compound	symmetry	theory	remark	mixing enthalpy with respect to P3m1 ZrTiS3Se and P3m1 ZrSnS3Se [meV atom⁻¹]
Zr2TiSnS6Se2	Cm, #8	HISS	doubtful: it includes the strain energy of another functional's geometry	23.18